r2SCAN meta-GGA gives ZnMo2O4 (Fd-3m, cubic) a Weiss temperature θW of -1860 K.
r2SCAN meta-GGA predicts that SrAlSn (P-6m2) has a D_calc of 4.42 g/cm^3.
r2SCAN meta-GGA gives Cu10Te4S13 (Cm) a ∂Eg/∂p of 4.0 meV/GPa, a theoretical change in band gap per unit volumetric strain of -0.17 eV and an incompressibility K of 43.4 GPa.
r2SCAN meta-GGA gives Ba2BiAlO6 (Fm-3m) a modulus of rigidity of 93.6 GPa, a modulus of elasticity of 231 GPa, a ν of 0.24, a D_calc of 7.50 g/cm^3, an incompressibility K of 146 GPa and a universal anisotropy of 0.35.